{"formula": "Ti3Cu2NiGaAl2", "sg": "Amm2", "xc": "SevenNet-0 (machine-learned potential)", "remark": "doubtful: it relaxed to a cell whose proportions differ from the given one's by over 8%", "volume [Å³/atom]": 14.4}
{"formula": "HfTh2O3I6", "sg": "Cm", "xc": "HSE06+D3(BJ)", "calculated band gap [eV]": 2.01}
{"formula": "ordered W0.5Mo0.5S1.75Se0.25", "sg": "P3m1", "xc": "HSE06+D3(BJ)", "bulk modulus [GPa]": 76}
{"formula": "SrCaMgTeO6", "sg": "Cm", "xc": "PBEsol", "elastic Debye temperature [K]": 504.9}